Simulation summary

| Compound | Symmetry | Theory | Remark | Magnetic moment [μB per atom] |
|---|---|---|---|---|
| GaMoSbSe<sub>5</sub> | R3m, no. 160 | r2SCAN+rVV10 | - | 0.00 |
| InTaO2 | Pmm2 | r2SCAN | - | 0.00 |
| BiNbSbSe6 | C2 | r2SCAN+rVV10 | - | 0.00 |
| AuGaTiS<sub>4</sub> | Imma, no. 74 | r2SCAN+rVV10 | - | 0.00 |
| MnAuF<sub>3</sub> | P1, no. 1 | r2SCAN+U | the magnetic order is undecided | 0.81 |
| LaHf<sub>4</sub>Mo<sub>2</sub> | P3, no. 143 | r2SCAN | - | 0.00 |
| WNi<sub>3</sub>P<sub>5</sub> | P4/mmm, no. 123 | r2SCAN+rVV10 | - | 0.00 |
| Ag2Ir2O5 | P2/m | r2SCAN | - | 0.00 |
| ScZr3N5 | Pnma | r2SCAN | - | 0.00 |
| InYBa3Sb4 | P63mc, #186 | r2SCAN | - | 0.00 |
| Cu<sub>2</sub>Ge<sub>2</sub>Te<sub>3</sub> | C222<sub>1</sub>, no. 20 | r2SCAN+rVV10 | - | 0.00 |
| PdAs<sub>2</sub>S<sub>4</sub> | R-3m, no. 166 | r2SCAN+rVV10 | - | 0.00 |